Computed values

We ran GGA-PBEsol on Mg₄HgO₅ [C2/m, No. 12] and found that its enthalpy of formation is -2.22 eV/atom. When Ta₂PdNiSi₄ [Pm, No. 6] is calculated with optB88-vdW, the electronic DOS in a window of about ±0.2 eV centered on the Fermi energy is 0.423 states/eV per atom. We ran HSE on In4Se3 [Pnnm] and found that its enthalpy of formation is -0.51 eV/atom. When stannite Cu₂ZnSiS₄ [I4̄2m, No. 121] is calculated with GGA-PBEsol, the 50th-percentile optical transition energy is 5.331 eV. When Ga₃AlNP₃ [Pmm2, No. 25] is calculated with GGA-PBEsol, the directionally averaged hole effective mass (harmonic mean) is 0.223 mₑ. We ran HSE on YPd4Cu2Si [R-3m] and found that its calculated bandgap is 0.00 eV. When beta-Ta₂N (biaxially strained by +1.5% in the (0001) plane) is calculated with GGA-PBEsol, the cell volume per atom is 13.4 Å3/atom. We ran SevenNet-0 (machine-learned potential) on CaAuBi [P6₃/mmc, No. 194] and found that its lowest zone-center optical phonon frequency (negative if imaginary) is -38.67 1/cm. We ran GFN1-xTB (tight binding) on In₃Ga₄SbAs₆ [Cm, No. 8] and found that its cell volume per atom is 25.1 Å3/atom. When In₄Ga₂Sb₃As₃ [P4̄m2, No. 115] is calculated with HSE (remark: doubtful: it includes the strain energy of another functional's geometry), the enthalpy of formation is -0.27 eV/atom. We ran GGA-PBEsol on Mg₂AgAu₃Zn₁₀ [Cm, No. 8] and found that its enthalpy of formation is -0.16 eV/atom. We ran GGA-PBEsol on CaCdOS [P6₃mc, No. 186] and found that its calculated bandgap is 1.69 eV. When C₁₀H₃₄N₄Rb₂O₂₂P₄ [P1̄, No. 2] is calculated with GGA-PBEsol (remark: doubtful: it includes the strain energy of another functional's geometry), the enthalpy of formation is -0.98 eV/atom. We ran GGA-PBEsol on TaMnPd₆ [P4/mmm, No. 123] (pressure: 5 GPa) and found that its cell volume per atom is 14.3 Å3/atom. We ran r2SCAN+D3(BJ) on ZrTaSTe₃ [P3m1, No. 156] and found that its cell volume per atom is 26.6 Å3/atom. We ran MACE-MPA-0 (machine-learned potential) on InAlB2As4 [I-42m] and found that its stiffness matrix element C44 is 34.19 GPa, its Hill-averaged Poisson ratio is 0.323, its empirically predicted hardness HV is 4.583 GPa, its longitudinal sound speed in the polycrystalline material is 4.873 km s⁻¹, its shear sound speed (polycrystalline) is 2.490 km s⁻¹ and its Debye temperature derived from elastic moduli is 307.9 K.